Calculated properties

Task: estimate the r²SCAN result for As₂LuSc in R3̄m.
Answer: volume 21.7 Å³ per atom

Task: estimate the r²SCAN result for a (100) slab of Rh₃SbTe₂ in Cmcm.
Answer: adsorption energy of H by r2SCAN -0.25 eV

Task: estimate the r²SCAN result for LuO₄Pa in R3̄m.
Answer: density 10.27 g/cm³, energy above competing phases 18 meV/atom and cohesive energy 7.64 eV/atom

Task: estimate the HSE result for ordered Hf₀.₂₅Zr₀.₇₅O₂ in P1̄.
Answer: theoretical least direct gap 5.34 eV

Task: estimate the r²SCAN result for Co₄H₃I₇PdSi₄Y₈ in Cm.
Answer: energy of formation -0.91 eV per atom

Q: What does r²SCAN give for the (100) surface of Mg2Co5SiB2 in P4/mbm (no spin)?
A: The surface energy is 2.63 J/m².

Q: What does r²SCAN give for MgCdSn2As4 in I-4?
A: The shear modulus is 25 GPa and the Young's modulus is 66 GPa.

Task: estimate the r²SCAN result for Cr₁₅N₆₄Zn₄₇Zr₂ in Cm.
Answer: energy above competing phases 20 meV/atom